Relaxed structures from a DFT study of the gas-phase abstraction Cu(P(CH3)3)(acac) + H → Cu(P(CH2)(CH3)2)(acac) + H2; acac: acetylacetonate

They can include metastable forms and fragments. Learned potentials proposed many of the starting structures.

The reactants' complex (8 C, 1 Cu, 17 H, 2 O and 1 P atoms, doublet), relaxed in ωB97X-D3(BJ):
29
pbc="F F F"
Cu -0.821 -0.404 0.617
C 1.715 -1.262 3.944
H 1.19 -2.171 4.278
H 2.799 -1.403 4.056
H 1.383 -0.438 4.595
C 1.304 -0.957 2.519
O 0.065 -0.772 2.343
C 2.303 -0.903 1.521
H 3.332 -1.093 1.828
C 2.071 -0.614 0.167
C 3.244 -0.581 -0.79
H 3.301 0.417 -1.253
H 3.068 -1.307 -1.598
H 4.201 -0.807 -0.299
O 0.939 -0.363 -0.354
C -2.163 -0.468 -2.384
H -2.807 -1.251 -1.957
H -2.666 -0.005 -3.247
H -1.223 -0.935 -2.714
P -1.784 0.749 -1.091
C -3.382 1.538 -0.75
H -4.042 0.798 -0.274
H -3.237 2.369 -0.044
H -3.852 1.919 -1.669
C -0.831 2.021 -1.978
H -1.354 2.373 -2.881
H 0.141 1.589 -2.253
H -0.649 2.874 -1.308
H -2.245 -0.913 0.979
